Calculated properties

Formula; Space group; Functional; Result
α-AgVO3; C2/c; r²SCAN + SOC; "valence-band spin splitting 0.00 meV; k-linear spin-splitting coefficient of the valence band 0.00 eV Å; spin-splitting energy ΔE (CB) 0.00 meV; CB spin-splitting coefficient α 0.00 eV Å"
rhombohedral Na2HfI6; R-3; r²SCAN + SOC; "valence-band spin splitting 0.00 meV; k-linear spin-splitting coefficient of the valence band 0.00 eV Å; spin-splitting energy ΔE (CB) 0.00 meV; CB spin-splitting coefficient α 0.00 eV Å"
monoclinic CsRb3Tl2F6; C2/m; r²SCAN + SOC; "valence-band spin splitting 0.00 meV; k-linear spin-splitting coefficient of the valence band 0.00 eV Å; spin-splitting energy ΔE (CB) 0.00 meV; CB spin-splitting coefficient α 0.00 eV Å"
Sr(OH)I; C2/m; r²SCAN + SOC; "valence-band spin splitting 0.00 meV; k-linear spin-splitting coefficient of the valence band 0.00 eV Å; spin-splitting energy ΔE (CB) 0.00 meV; CB spin-splitting coefficient α 0.00 eV Å"
triclinic C13H18N2O6; P-1; r²SCAN + SOC; "valence-band spin splitting 0.00 meV; k-linear spin-splitting coefficient of the valence band 0.00 eV Å; spin-splitting energy ΔE (CB) 0.00 meV; CB spin-splitting coefficient α 0.00 eV Å"
orthorhombic Na3Ba2SrBiSb2; Amm2; r²SCAN + SOC; "valence-band spin splitting 0.00 meV; k-linear spin-splitting coefficient of the valence band 0.06 eV Å; spin-splitting energy ΔE (CB) 0.00 meV; CB spin-splitting coefficient α 0.05 eV Å"
K2HBr; Pnma; r²SCAN + SOC; "valence-band spin splitting 0.00 meV; k-linear spin-splitting coefficient of the valence band 0.00 eV Å; spin-splitting energy ΔE (CB) 0.00 meV; CB spin-splitting coefficient α 0.00 eV Å"
orthorhombic RbZnBr3; Cmc2_1; r²SCAN + SOC; "valence-band spin splitting 0.00 meV; spin-splitting energy ΔE (CB) 0.00 meV"
triclinic Sr4Nb3O10(PO4); P1; r²SCAN + SOC; "valence-band spin splitting 0.00 meV; spin-splitting energy ΔE (CB) 3 meV; CB spin-splitting coefficient α 0.08 eV Å"
monoclinic Bi2GaS4Cl; C2/m; r²SCAN + SOC; "valence-band spin splitting 0.00 meV; k-linear spin-splitting coefficient of the valence band 0.00 eV Å; spin-splitting energy ΔE (CB) 0.00 meV; CB spin-splitting coefficient α 0.00 eV Å"
monoclinic CaAs2O6; C2/c; r²SCAN + SOC; "valence-band spin splitting 0.00 meV; k-linear spin-splitting coefficient of the valence band 0.00 eV Å; spin-splitting energy ΔE (CB) 0.00 meV; CB spin-splitting coefficient α 0.00 eV Å"
monoclinic AcP5; P2_1/m; r²SCAN + SOC; "valence-band spin splitting 0.00 meV; k-linear spin-splitting coefficient of the valence band 0.00 eV Å; spin-splitting energy ΔE (CB) 0.00 meV; CB spin-splitting coefficient α 0.00 eV Å"
monoclinic GeSeBr; C2/m; r²SCAN + SOC; "valence-band spin splitting 0.00 meV; k-linear spin-splitting coefficient of the valence band 0.00 eV Å; spin-splitting energy ΔE (CB) 0.00 meV; CB spin-splitting coefficient α 0.00 eV Å"
monoclinic KZrPS5; C2/m; r²SCAN + SOC; "valence-band spin splitting 0.00 meV; k-linear spin-splitting coefficient of the valence band 0.00 eV Å; spin-splitting energy ΔE (CB) 0.00 meV; CB spin-splitting coefficient α 0.00 eV Å"
monoclinic Rb2BaSrBr6; P2_1/c; r²SCAN + SOC; "valence-band spin splitting 0.00 meV; k-linear spin-splitting coefficient of the valence band 0.00 eV Å; spin-splitting energy ΔE (CB) 0.00 meV; CB spin-splitting coefficient α 0.00 eV Å"
Cs3PbZn2F9; P-3m1; r²SCAN + SOC; "valence-band spin splitting 0.00 meV; k-linear spin-splitting coefficient of the valence band 0.00 eV Å; spin-splitting energy ΔE (CB) 0.00 meV; CB spin-splitting coefficient α 0.00 eV Å"
monoclinic C2H5NS; P2_1/c; r²SCAN + SOC; "valence-band spin splitting 0.00 meV; k-linear spin-splitting coefficient of the valence band 0.00 eV Å; spin-splitting energy ΔE (CB) 0.00 meV; CB spin-splitting coefficient α 0.00 eV Å"
monoclinic TlPbO2Br; P2_1/m; r²SCAN + SOC; "valence-band spin splitting 0.00 meV; k-linear spin-splitting coefficient of the valence band 0.00 eV Å; spin-splitting energy ΔE (CB) 0.00 meV; CB spin-splitting coefficient α 0.00 eV Å"
triclinic C18H14N2O4S; P-1; r²SCAN + SOC; "valence-band spin splitting 0.00 meV; k-linear spin-splitting coefficient of the valence band 0.00 eV Å; spin-splitting energy ΔE (CB) 0.00 meV; CB spin-splitting coefficient α 0.00 eV Å"
orthorhombic CaYAgTe3; Cmcm; r²SCAN + SOC; "valence-band spin splitting 0.00 meV; k-linear spin-splitting coefficient of the valence band 0.00 eV Å; spin-splitting energy ΔE (CB) 0.00 meV; CB spin-splitting coefficient α 0.00 eV Å"
monoclinic BaZrGeO5; C2/c; r²SCAN + SOC; "valence-band spin splitting 0.00 meV; k-linear spin-splitting coefficient of the valence band 0.00 eV Å; spin-splitting energy ΔE (CB) 0.00 meV; CB spin-splitting coefficient α 0.00 eV Å"
orthorhombic CsKPtS2; Imm2; r²SCAN + SOC; "valence-band spin splitting 0.00 meV; k-linear spin-splitting coefficient of the valence band 0.08 eV Å; spin-splitting energy ΔE (CB) 13 meV"
orthorhombic Cs2TeOF4; Cmcm; r²SCAN + SOC; "valence-band spin splitting 0.00 meV; k-linear spin-splitting coefficient of the valence band 0.00 eV Å; spin-splitting energy ΔE (CB) 0.00 meV; CB spin-splitting coefficient α 0.00 eV Å"
RbInI3; P-1; r²SCAN + SOC; "valence-band spin splitting 0.00 meV; k-linear spin-splitting coefficient of the valence band 0.00 eV Å; spin-splitting energy ΔE (CB) 0.00 meV; CB spin-splitting coefficient α 0.00 eV Å"